DFT results

Q: What does DFT-PBEsol give for Ru2CaP2 (space group I4/mmm, No. 139)?
A: The electrical resistivity at 300 K is 15 uOhm cm.

Task: estimate the DFT-PBEsol result for Ti2CGe MAX phase.
Answer: electrical resistivity at 300 K 16 uOhm cm
As measured, it has a resistivity of 30 μΩ cm (211 MAX phase, 300 K).